CaPd4Bi2 (P42/mnm) / DFT-r2SCAN / volume-normalized absorption cross section of a small nanosphere in water (400–700 nm) 24 μm²/μm³ / volume-normalized absorption cross section of a small nanosphere in water (700–1350 nm) 4.5 μm²/μm³
Ru2AlSi (P4/mmm) / DFT-r2SCAN / volume-normalized absorption cross section of a small nanosphere in water (400–700 nm) 11 μm²/μm³ / volume-normalized absorption cross section of a small nanosphere in water (700–1350 nm) 17 μm²/μm³
Ca2GaBi2 (Cmc21) / r2SCAN+rVV10 / volume-normalized absorption cross section of a small nanosphere in water (400–700 nm) 10 μm²/μm³ / volume-normalized absorption cross section of a small nanosphere in water (700–1350 nm) 4.1 μm²/μm³
Hf2Rh5GaB2 (P4/mbm) / DFT-r2SCAN / volume-normalized absorption cross section of a small nanosphere in water (400–700 nm) 12 μm²/μm³ / volume-normalized absorption cross section of a small nanosphere in water (700–1350 nm) 4.5 μm²/μm³